Simulation summary

At the PBEsol level, (10$\bar{1}$7)[1$\bar{2}$10] symmetric tilt grain boundary in hcp Ru (remark: the same calculation in r2SCAN missed its lab check) shows a grain boundary energy of 1.858 J/m².